Computed values

Compound & Space group & Case & Method & Remark & Result \\
\hline
orthorhombic tin monosulfide & Pnma & (010) slab, 6.0 Å thick & PBEsol & doubtful: it includes the strain energy of another functional's geometry & specific surface energy 0.5 J/m2 \\
MgZn$_2$O$_3$ & - & slab cut parallel to the (010) plane, slab thickness ca. 15 Å, Miller indices {110} in the underlying cubic lattice, Cu substitution at the outermost Zn positions & PBE & - & average nearest-neighbor distance 1.950 Å; vertical distance between the top and bottom atoms 12.91 Å; minimum distance d$_{min}$ from a substitution site to any atom in the rest of the slab 1.836 Å \\
SnPb$_3$SSe$_2$Te & Pmmm & neutral selenium vacancy defect (Vac$_{Se}$), 32-atom cell, chemical potentials of the pure elements & MACE-MPA-0 (machine-learned potential) & - & energy of formation 2.1 eV \\
Hf2Ti4C3N3 & Cm & neutral C vacancy (next to 1 Hf and 5 Ti), 36-atom cell & PBEsol & - & N(E) within ~0.4 eV of E$_F$ 0.286 states/eV per atom \\
Ru2Co5Ge2Si2 & P3m1 & - & optB86b-vdW & doubtful: it includes the strain energy of another functional's geometry & formation energy -0.2 eV atom⁻¹ \\
InGa$_4$AlP$_6$ & P3m1 & - & PBE0 & - & calculated maximum gap around the Fermi energy 2.551 eV; calculated HOMO-LUMO energy gap ΔE$_{HL}$ 2.551 eV \\
ordered Ta$_{0.5}$Nb$_{0.5}$N & P$\bar{6}$m2 & (11$\bar{2}$0) slab, 8.9 Å thick & PBE & doubtful: it includes the strain energy of another functional's geometry & specific surface energy 2.5 J/m2 \\
Co$_3$Cu$_2$ & C2/m & (001) slab, 11.8 Å thick & PBEsol & - & specific surface energy 2.4 J/m2 \\
NaLiNb2O6 & R3 & - & PBE0@PBE & - & calculated maximum gap around the Fermi energy 5.832 eV; calculated HOMO-LUMO energy gap ΔE$_{HL}$ 5.832 eV \\
ordered Ga$_{0.8}$Al$_{0.2}$P & R3m & (11$\bar{2}$0) slab, 5.8 Å thick & r²SCAN & - & ionisation energy 5.7 eV \\
Ti3CN2 & Immm & (001) surface, 9.0 Å film & PBEsol & - & N(E) within ~0.2 eV of E$_F$ 0.480 states/eV per atom \\
AuGaGeTe$_3$Se & P1 & - & PBE & - & ρ 6.230 g cm⁻³; average nearest-neighbor distance 2.579 Å; a 6.025 Å; length of lattice vector b 6.085 Å; cell length c 7.152 Å; average distance from Se to its 3 nearest neighbors 2.545 Å \\
Ni3Ga & Pm-3m & (111) surface, 8.1 Å film & MACE-MPA-0 (machine-learned potential) & - & specific surface energy 1.8 J/m2 \\
molybdenum mononitride & Amm2 & niobium-on-molybdenum substitution (Nb$_{Mo}$), biaxial ε$_∥$ = -3% on (10$\bar{1}$0), doping level 1/16 & PBEsol & - & N(E) within ~0.4 eV of E$_F$ 0.501 states/eV per atom \\
LaNiAlSb & Pmn2$_1$ & - & PBE & - & N(E) within ~0.2 eV of E$_F$ 0.733 states/eV per atom \\
HfTiMo$_2$Si$_4$ & Pm & neutral nitrogen interstitial defect (N$_{i}$), 32-atom cell, chemical potentials of the pure elements & vdW-DF-cx & doubtful: it includes the strain energy of another functional's geometry & energy of formation -0.1 eV \\